Compound & Space group & System & observed & Theory & Result \\
\hline
SnGe$_{5}$N$_{8}$ & No. 6 & under biaxial strain of +2.4% in the (001) plane, other dimensions fixed & - & GGA-PBEsol & ⟨d$_{NN}$⟩ 1.871 Å; shortest N nearest-neighbour distance 1.819 Å; first-shell N bond distance (max.) 2.044 Å \\
BaTiO$_{3}$ & No. 221 & lattice fixed to that of SrTiO$_{3}$ & unstrained BaTiO3 (Pm-3m): band gap = 3.41 eV (thermal gap from high-temperature equilibrium conductivity (above 600 C), conductivity minimum vs PO2) & HSE06 hybrid DFT & theoretical minimum direct band gap 3.348 eV \\
CrNbO$_{4}$ & No. 65 & - & - & RPBE & total magnetic moment per atom 0.5 μ_B/atom \\
Ga$_{3}$As$_{2}$Sb & No. 119 & - & - & PBE+D3 & atomic volume 25 Å3/atom \\
CdSCl & No. 11 & - & - & PET-OMat-S+D3(BJ) (machine-learned potential) & atomic volume 22 Å3/atom \\
BaPbHf2O6 & Pmm2 & - & - & SevenNet-0 (machine-learned potential) & arithmetic mean of the Voigt and Reuss shear moduli 75.87 GPa; VRH Young's modulus 194.1 GPa; Poisson's ratio (Hill) 0.279; longitudinal wave velocity of the polycrystalline aggregate 5.246 km/s; transverse sound velocity v$_{t}$ of the polycrystalline aggregate 2.905 km/s; Debye temperature (elastic) 393.1 K \\
LiOH & R3m & -1.5% uniaxial strain along [0001] & unstrained LiOH (P4/nmm): density = 1.46 g/cm³ (293 K) & GGA-PBEsol & lattice constant a 3.411 Å; unit cell dimension c 6.632 Å; density ρ 1.785 g/cm³; ⟨d$_{NN}$⟩ 1.296 Å; mean lateral strain ε$_{lat}$ 0.205 % \\
KGeAsCl$_{2}$ & No. 187 & - & - & GGA-PBE & theoretical bandgap 0.0 eV \\